Computed values

At the PBEsol level, BaSrBiInS5 (Cmc21) shows a K$_{0}$ of 46 GPa.
At the SevenNet-0 (machine-learned potential) level, the strontium nickel silicide SrNi$_{3}$Si$_{2}$ (#191) shows a C44 of 53.08 GPa, a Voigt-Reuss-Hill Poisson ratio ν$_{VRH}$ of 0.305, an isotropic aggregate V$_{P}$ of 5.369 km s⁻¹, a speed of sound (shear waves, polycrystal) of 2.845 km s⁻¹ and an elastic-constant Debye temperature T$_{D}$ of 382.8 K.
At the PBEsol level, Sr$_{2}$CuO$_{2}$F (#166) shows a lowest Γ-point phonon frequency excluding acoustic modes (imaginary reported as negative) of 59.38 cm^-1.
At the PET-OMat-S (machine-learned potential) level, the indium cobalt nickel antimonide In$_{2}$CoNiSb$_{2}$ (#160) shows a ΔH$_{f}$ of -0.1 eV per atom.
At the r²SCAN level, InAg$_{4}$Sn intermetallic (#12) (on the lattice of AuAg4Sn) shows an electronic DOS in a window of about ±0.2 eV centered on the Fermi energy of 0.285 states/eV per atom.
According to PBEsol, the lithium radium antimonide Li$_{4}$RaSb$_{2}$ (#166) has an elastic-constant Debye temperature T$_{D}$ of 247.8 K.
According to LDA, the lutetium scandium selenide LuScSe$_{2}$ (#123) has an electronic DOS in a window of about ±0.2 eV centered on the Fermi energy of 0.512 states/eV per atom and an average Fermi velocity of 7.203 10⁵ m/s.
At the PET-OMat-S (machine-learned potential) level, Sc$_{3}$CoIn$_{2}$ intermetallic (#123) (+2.4% biaxial strain in the (110) plane, other dimensions held) shows a lowest Γ-point phonon frequency excluding acoustic modes (imaginary reported as negative) of 64.20 cm^-1.
At the rev-vdW-DF2 level, HfSn$_{2}$S$_{3}$Se$_{3}$ (#156) shows a m$_{h}$* (harmonic average over directions) of 0.319 m_0.
According to r²SCAN+D3(BJ), HfSSe (#156) (+2% biaxial strain in the (0001) plane, other dimensions held) has a lowest Γ-point phonon frequency excluding acoustic modes (imaginary reported as negative) of 13.34 cm^-1.
According to MACE-MPA-0 (machine-learned potential), the hafnium zirconium titanium oxide Hf$_{2}$ZrTiO$_{8}$ (#65) has a ΔH$_{f}$ of -3.5 eV per atom.
According to PBEsol, the lutetium silver oxide LuAgO (#129) has a volume of 17 Å³ per atom.
According to PBEsol+SOC, W2Rh (Fd-3m) has an electronic DOS in a window of about ±0.2 eV centered on the Fermi energy of 0.704 states/eV per atom.
At the HSE06 level, In$_{3}$GaP$_{3}$Sb (#25) shows a theoretical direct band gap of 0.520 eV.
At the HSE06 level, Na2AgCl3 (Immm) (+2% biaxial strain in the (001) plane, other dimensions held) shows a lowest Γ-point phonon frequency excluding acoustic modes (imaginary reported as negative) of 48.07 cm^-1.
According to r²SCAN+D3(BJ), Sb$_{4}$O$_{2}$S$_{2}$TeSe (#8) (+2% uniaxial strain along [010]) has a cell parameter a of 11.50 Å, a b lattice parameter of 4.183 Å, a c lattice constant of 10.31 Å, a ρ$_{calc}$ of 5.428 g/cm3, an average distance from each atom to its closest neighbor of 2.320 Å and a shortest S–neighbor distance in the first coordination shell of 2.423 Å.
According to MS-PBEl, MgSiO3 (Pm-3m) has a ΔH$_{f}$ of -2.3 eV per atom. In the lab, MgSiO3 (enstatite (orthorhombic), Pbca) shows a formation enthalpy of -1546.8 kJ/mol (298.15 K).
According to HSE06, YTi2Rh3 (P4/mmm) (on the lattice of YHf2Rh3) has an electronic DOS in a window of about ±0.2 eV centered on the Fermi energy of 0.483 states/eV per atom.
At the HISS level, BaInZnGa2 (F222) shows a theoretical E$_{gap}$ of 0.0 eV.
At the PET-MAD-S 1.6 (machine-learned potential) level, NbTiPd$_{2}$Cu$_{2}$Al$_{2}$ (#115) shows an arithmetic mean of the Voigt and Reuss shear moduli of 43.53 GPa, a Hill-averaged Young's modulus of 119.6 GPa, a C11 of 236.8 GPa, a C12 of 88.67 GPa, a C13 of 145.9 GPa and a C33 of 181.7 GPa.
At the vdW-DF3-opt1 level, the scandium gold sulfide ScAuS$_{2}$ (#160) shows a ΔH$_{f}$ of -1.2 eV per atom.
At the r²SCAN level, the niobium nickel arsenide NbNiAs (#189) shows a ρ$_{calc}$ of 8.844 g/cm3, an average distance from each atom to its closest neighbor of 2.429 Å, a cell parameter a of 6.143 Å, a c lattice constant of 3.905 Å and an average distance from the Nb site to its 15 nearest neighbors of 2.908 Å.
At the PBEsol level, Nb2FePtSn2 (I-42d) (-1.5% biaxial strain in the (100) plane) shows a ΔE vs. the undeformed cell of 7.615 meV per atom and a ⟨σ$_{∥}$⟩ (tension positive) of -4.432 GPa.
According to r²SCAN+D3(BJ), the copper gold fluoride CuAuF$_{4}$ (#12) has a ρ$_{calc}$ of 6.985 g/cm3.